First-principles data

SiO₂(101) surface (α-cristobalite) bearing 4.9 OH/nm² as single silanols, reaction O-Zr(NMe2)3* + H2O → O-Zr(NMe2)2(OH)* + HNMe2 (co-reactant's ligand exchange; following O-H* + Zr(NMe2)4 → O-Zr(NMe2)3* + HNMe2; the grafted Zr is bonded to one O and one OH of the surface), A = 1.63 nm² per surface cell | RPBE//r²SCAN+rVV10 (remark: not checked against measurements; the starting surface has a lower form) | ΔE_ads before reaction (negative if bound): -0.06 eV | E(separated products, best site found) − E(separated reactants): -0.94 eV
Si(111), with one H on each top Si atom, etch step (*Si)SiH(OH)2 + H2O(g) → *SiH + SiH(OH)3(g) (H2O breaking the last Si-Si back bond), 1.15 nm² cell | RPBE//r²SCAN+rVV10 (remark: not checked against measurements) | adsorption energy of the reactant in the initial state, negative when bound: -0.13 eV | ΔE_rxn (separated reactants → separated products): -1.04 eV | final-state energy before desorption, relative to the separated reactants: -0.93 eV | desorption energy of the gaseous reaction product: -0.12 eV